PBEsol on HSE06 geometries predicts that a Ga–Ge defect pair (GaZr–GeZr) in m-zirconium oxide (charge 0, spin 1/2, about C1 symmetry, nucleus: Ge with 6 O at 1.87 to 2.00 Å, part of the defect, 1.88 Å from the atom with the most spin) (remark: a lower, rearranged state exists) has a ⁷³Ge quadrupolar coupling constant of -10.2 MHz and a net spin within the atom's Voronoi cell of -0.006 electrons. HSE06 hybrid DFT predicts that Ge on Ga's site next to a vacancy of N in wurtzite GaN [P63mc] (charge +1, spin 1/2, about C3v symmetry, nucleus: Ge with 3 N at 1.92 Å, part of the defect and with the most spin) has a ⁷³Ge quadrupolar coupling constant of 22.0 MHz, an electric field gradient asymmetry parameter of 0.00, a net spin within the atom's Voronoi cell of 0.301 electrons, a s-orbital spin population in the atom's PAW sphere of 0.120 electrons, a p-orbital spin population in the atom's PAW sphere of 0.115 electrons and a d-orbital spin population in the atom's PAW sphere of 0.001 electrons. HSE06 hybrid DFT predicts that a Fe dopant on a Ge site (FeGe) in rutile germanium oxide (charge 0, spin 1, about D2h symmetry, nucleus: Ge with 6 O at 1.87 to 1.91 Å, 2.86 Å from the atom with the most spin, mean of 2 alike) has a ⁷³Ge quadrupolar coupling constant of 20.1 MHz, an electric field gradient asymmetry parameter of 0.79, a net spin within the atom's Voronoi cell of -0.001 electrons, a s-orbital spin population in the atom's PAW sphere of -0.001 electrons and a p-orbital spin population in the atom's PAW sphere of -0.001 electrons. r2SCAN on HSE06 geometries predicts that a Ge–Zr defect pair (GeSi–ZrSi) in low quartz (silicon dioxide) (charge -1, spin 1/2, about C1 symmetry, nucleus: Ge with 4 O at 1.80 to 1.95 Å, part of the defect and with the most spin) (remark: a lower, rearranged state exists) has a ⁷³Ge quadrupolar coupling constant of 39.3 MHz and a net spin within the atom's Voronoi cell of 0.527 electrons. r2SCAN on HSE06 geometries gives Al on La's site next to Ge on La's site in hexagonal La2O3 [P-3m1] (charge 0, spin 1/2, about C1 symmetry, nucleus: Ge with 3 O at 1.80 to 1.83 Å, part of the defect and with the most spin) (remark: this charge is never the stable one) a ⁷³Ge quadrupolar coupling constant of -13.9 MHz and a net spin within the atom's Voronoi cell of 0.491 electrons.